LAK on r²SCAN geometries run on amorphous InGaZnO₄ cooled from the melt at 270 K/ps, O atom (bonded to 1 In, 1 Ga and 2 Zn; 3.18 Å from the defect) at an O vacancy holding one H (charge +1; as H on metal; the missing O was bonded to 1 In and 3 Zn; nearest metals Zn at 1.9 Å, Zn at 2.3 Å, In at 2.6 Å, Zn at 2.9 Å and Ga at 3.2 Å) (remark: such values missed their lab check; a learned potential made the glass; includes a lasting rearrangement of the glass) finished: quadrupole coupling C_Q of ¹⁷O = 2.49 MHz